DFT results

When an O atom (neighbours Ga at 1.83 Å (which has 4 O), Zn at 2.07 Å (4 O), In at 2.19 Å (5 O), In at 2.40 Å (6 O)) in amorphous InGaZnO4 (cooled at 270 K/ps) (defect-free, quenched sample 2, rearranged to a lower form, 1 eV broadening, energy scale calibrated to ZnO's measured peak) is calculated with r²SCAN with a full core hole (remark: not checked against measurements; a learned potential made the glass), the peak cross-section of the O K-edge absorption (1st of 3 peaks) is 1.09 Mb, the peak cross-section of the O K-edge absorption (2nd of 3 peaks) is 0.90 Mb and the peak cross-section of the O K-edge absorption (3rd of 3 peaks) is 0.37 Mb.